{"formula": "Cs2MgTiTe4", "sg": "I-42m", "xc": "PET-OMat-S (machine-learned potential)", "arithmetic mean of the Voigt and Reuss shear moduli [GPa]": 7.21, "Young's modulus (Voigt–Reuss–Hill average) [GPa]": 18.62, "elastic tensor component C11 [GPa]": 25.42, "elastic tensor component C12 [GPa]": 8.93, "elastic tensor component C13 [GPa]": 6.16, "elastic tensor component C33 [GPa]": 42.67}
{"formula": "Ag2Hg2Sc2TeS5", "sg": "P1", "xc": "vdW-DF-cx", "electron effective mass [mₑ]": 0.29}
{"formula": "Ge3Si6C", "sg": "Cm", "case": "+1.5% uniaxial strain along [001]", "xc": "GFN1-xTB (tight binding)", "E_strain [meV per atom]": 2.060, "uniaxial stress (+ tensile, − compressive) [GPa]": 2.147}
{"formula": "RbKPb2Sb2", "sg": "P4mm", "xc": "r2SCAN meta-GGA", "cell volume per atom [Å³/atom]": 40.2}
{"formula": "TaMo", "sg": "Imma", "xc": "GGA-PBEsol", "remark": "without LO-TO splitting", "highest Γ-point phonon frequency [cm^-1]": 252}
{"formula": "Y2HfZn3", "sg": "C2/m", "xc": "GGA-PBEsol", "cell volume per atom [Å³/atom]": 20.1}
{"formula": "La2Pd2PBiO2", "sg": "P4mm", "case": "P = 10 GPa", "xc": "r²SCAN+D3(BJ)-ATM", "cell volume per atom [Å³/atom]": 17.7}
{"formula": "ZrTiCu", "sg": "P4/mmm", "xc": "optB86b-vdW", "heat of formation [eV atom⁻¹]": -0.11}
{"formula": "ZnBiTe", "sg": "Pmn2_1", "xc": "r2SCAN meta-GGA", "remark": "without LO-TO splitting", "highest Γ-point phonon frequency [cm^-1]": 146}
{"formula": "K3SH", "sg": "Pm-3m", "xc": "GGA-PBEsol", "cell volume per atom [Å³/atom]": 25.0}
{"formula": "Hf2Ta3NbN6", "sg": "P-6m2", "xc": "DFT-LDA", "remark": "doubtful: it includes the strain energy of another functional's geometry", "heat of formation [eV atom⁻¹]": -1.69}
{"formula": "Ni2InAuSn2", "sg": "P-4m2", "xc": "BEEF-vdW", "D(E) averaged from about 0.2 eV below to about 0.2 eV above EF [states/eV per atom]": 0.533}
{"formula": "Sr2IrH5", "sg": "I4mm", "xc": "HSE06 hybrid DFT", "length of lattice vector a [Å]": 5.328, "c [Å]": 7.837, "theoretical density [g cm⁻³]": 5.560, "average nearest-neighbor distance [Å]": 1.937, "smallest first-neighbour distance of iridium [Å]": 1.680, "distance from iridium to the furthest atom in its first coordination sphere [Å]": 1.758, "expt.": "Sr2IrH5 (fluorite-type metal lattice, Fm-3m): density = 5.46 g/cm³"}
{"formula": "Cs3Li3Bi2", "sg": "R-3m", "xc": "SCAN+rVV10", "electron effective mass [mₑ]": 0.18}
{"formula": "MgZnCdSe3", "sg": "P1", "xc": "MACE-MPA-0 (machine-learned potential)", "remark": "without LO-TO splitting", "highest Γ-point phonon frequency [cm^-1]": 265}
{"formula": "Li2AlBSe4", "sg": "I-4", "xc": "PET-OMAD-S (machine-learned potential)", "heat of formation [eV atom⁻¹]": -0.79}
{"formula": "ScTiO", "sg": "P4/nmm", "xc": "r2SCAN meta-GGA", "ρλ along the c-axis [10⁻¹⁶ Ω m²]": 12.74}
{"formula": "NbAu2Ga", "sg": "Cmmm", "xc": "MACE-MPA-0 (machine-learned potential)", "cell volume per atom [Å³/atom]": 17.2}
{"formula": "Y3FeSb", "sg": "Pm-3m", "xc": "r2SCAN meta-GGA", "lowest q = 0 optical phonon frequency ν_opt (minus sign if imaginary) [cm^-1]": 72.36}
{"formula": "BeCd2SeTe2", "sg": "Imm2", "xc": "GGA-PBEsol", "length of lattice vector a [Å]": 4.199, "lattice constant b [Å]": 4.256, "c [Å]": 18.59, "theoretical density [g cm⁻³]": 5.676, "average nearest-neighbor distance [Å]": 2.561, "mean nearest-neighbour (NN) distance of beryllium for a coordination number of 4 [Å]": 2.420}
{"formula": "V2Sn", "sg": "I4/mmm", "case": "-2% biaxial strain in the (100) plane", "xc": "r²SCAN+SOC", "cell volume per atom [Å³/atom]": 15.4}
{"formula": "CN", "sg": "Pnnm", "case": "under biaxial strain of -4.5% in the (010) plane", "xc": "GGA-PBEsol", "lowest q = 0 optical phonon frequency ν_opt (minus sign if imaginary) [cm^-1]": 363.5}
{"formula": "MgCd3S3Se", "sg": "Pm", "xc": "r²SCAN+D3(BJ)-ATM", "remark": "doubtful: it includes the strain energy of another functional's geometry", "heat of formation [eV atom⁻¹]": -1.03}
{"formula": "PtNiGeSi", "sg": "Pmm2", "case": "P = 2.5 GPa", "xc": "SevenNet-0 (machine-learned potential)", "remark": "without LO-TO splitting", "highest Γ-point phonon frequency [cm^-1]": 409}
{"formula": "AlGa2PO7", "sg": "Cm", "xc": "M06-SX", "calculated energy band gap [eV]": 6.61}
{"formula": "Y2FeZnO6", "sg": "R-3", "case": "using the La2FeZnO6 cell parameters", "xc": "PBEsol+SOC", "magnetic moment per atom [μB/atom]": 0.20}
{"formula": "half-Heusler NbIrSn", "case": "under biaxial strain of +1.6% in the (001) plane", "xc": "MACE-MPA-0 (machine-learned potential)", "E_strain [meV per atom]": 6.942, "average in-plane stress (tensile positive) [GPa]": 3.386}
{"formula": "Rb2ZrClI3Br2", "sg": "Cm", "xc": "DFT-LDA", "heat of formation [eV atom⁻¹]": -1.78}
{"formula": "Sr3InO", "sg": "Pm-3m", "xc": "LDA+U", "lowest q = 0 optical phonon frequency ν_opt (minus sign if imaginary) [cm^-1]": 82.06}
{"formula": "Ta3Mo3Al2C4", "sg": "P-3m1", "xc": "PET-OMat-S (machine-learned potential)", "arithmetic mean of the Voigt and Reuss shear moduli [GPa]": 114.8, "Young's modulus (Voigt–Reuss–Hill average) [GPa]": 290.8, "elastic tensor component C11 [GPa]": 353.1, "elastic tensor component C12 [GPa]": 114.2, "elastic tensor component C13 [GPa]": 153.3, "elastic tensor component C33 [GPa]": 317.3}
{"formula": "Hf2Nb2VN5", "sg": "P3m1", "xc": "PET-OMAD-S (machine-learned potential)", "cell volume per atom [Å³/atom]": 10.6}
{"formula": "chalcopyrite zinc silicon nitride", "case": "P = 2.5 GPa", "xc": "SevenNet-0 (machine-learned potential)", "cell volume per atom [Å³/atom]": 10.4}